## MgIr2Sn2 (Pmmn, orthorhombic), neutral V_{Ir} center (8-fold site), 30-atom cell
r²SCAN-L results
density of states within about 0.4 eV of the Fermi energy: 0.374 states/eV per atom

## Sc2CuGe2 (C2/m, monoclinic), W_{Sc} center (15-fold site), 1 in 12
HISS results
density of states within about 0.4 eV of the Fermi energy: 0.323 states/eV per atom

## Al4Te3SSe2 (Cm, monoclinic)
r2SCAN results
average bond length from S to its 3 closest atoms: 2.323 Å
average bond length from Te to its 3 closest atoms: 2.656 Å

## WReTe4 (P-1, triclinic), sheet, 1 layer
r²SCAN+D3(BJ) results
average nearest-neighbor distance ⟨dNN⟩: 2.693 Å
vertical height h between the lowest and highest atoms: 4.239 Å
a: 7.043 Å
cell length b: 7.124 Å

## Cr4AlGeC2 (P-6m2, hexagonal)
r2SCAN results
remark: doubtful: a missing or small moment may come from starting with too little spin, or none
formation energy from the elements: -0.02 eV/atom

## Y2Cr2C3 (C2/m, monoclinic)
MACE-MPA-0 (machine-learned potential) results
V/N: 13.4 Å³ per atom

## WP2 (C2/m), (010) surface, 4.7 Å film
r2SCAN results
average nearest-neighbor distance ⟨dNN⟩: 2.391 Å
distance between the top and bottom atomic planes of the slab: 3.321 Å
shortest interatomic distance: 2.214 Å

## Sc2TiGa9 (P4/mmm, tetragonal), neutral V_{Ga} center (site 1 of 4), 24-atom cell
r2SCAN results
density of states within about 0.4 eV of the Fermi energy: 0.345 states/eV per atom

## Pt2Ag3, (110) film, about 9 Å thick ({210} on the underlying cubic axes), with Li for the outermost Ag
r2SCAN results
workfunction: 4.18 eV

## (110)-oriented Ti2Ni2AlBi surface (I-42d, tetragonal), 4.1 Å film
LDA results
remark: doubtful: it includes the strain energy of another functional's geometry
surface formation energy: 1.83 J/m^2

## Sn2Ge3 (Cm, monoclinic), neutral Ge_{Sn} center (site 1 of 4), 30-atom cell
r2SCAN results
average outward breathing displacement of the defect's nearest neighbours: -0.130 Å
maximum change in position of a host atom: 0.131 Å

## Sc5PAs4 (Immm, orthorhombic)
PET-OMat-S (machine-learned potential) results
bulk modulus B0: 84 GPa

## (10-10)-oriented La3Rh2In3 surface (P-62m, hexagonal), 19.8 Å film
SCAN+rVV10 results
remark: doubtful: it includes the strain energy of another functional's geometry
surface formation energy: 1.14 J/m^2

## WPd4 (R-3m), neutral H interstitial, 35-atom cell, from the pure elements
HSE06 results
remark: doubtful: it includes the strain energy of another functional's geometry
formation energy E_f: -0.31 eV

## L12 Fe3Pt, Ru_{Pt} center, 1 in 8
PBEsol results
energy of substitution: 1.17 eV

## IrPd2Te6 (P-31m), neutral Te vacancy, 27-atom cell, from the pure elements
r²SCAN+SOC results
remark: doubtful: it includes the strain energy of another functional's geometry
formation energy E_f: 1.79 eV